DFT results

TiZr$_2$HfO$_8$ (P-42m) | LDA | energy of mixing from Zr3TiO8 and Hf3TiO8 in the P-43m structure 0.081 meV/atom